Calculations on Si(111):H (one H per top Si atom) after 7.8 nm⁻² of the H is displaced by F (A = 1.15 nm² per surface cell) with r²SCAN+rVV10 (remark: this method missed its lab check on level shifts) yield a change in the vacuum level from the unmodified surface, with potentials aligned deep in the slab of 1.90 eV.
Calculations on pristine a-InGaZnO₄ after adsorption of 6.9 H/nm² (A = 1.16 nm² per surface cell) with r²SCAN+rVV10 (remark: a rebuilt layer, which a real surface needn't reach; one patch of a glass that a learned potential made) yield a change in the vacuum level from the unmodified surface, with potentials aligned deep in the slab of -0.50 eV.
With r²SCAN+rVV10, we obtain for hydroxylated α-quartz SiO₂(0001) (9.7 geminal silanols per nm²) with 0.7 OH per nm² exchanged for Cl (A = 1.44 nm² per surface cell) a change in the vacuum level from the unmodified surface, with potentials aligned deep in the slab of -0.01 eV.
Calculations on amorphous HfO₂ with 6.7 × 10¹⁴ OH cm⁻² originally, after conversion of 3.3 × 10¹⁴ cm⁻² of them to Cl (A = 1.20 nm² per surface cell) with r²SCAN+rVV10 (remark: a rebuilt layer, which a real surface needn't reach; one patch of a glass that a learned potential made) yield a change in the vacuum level from the unmodified surface, with potentials aligned deep in the slab of 1.42 eV.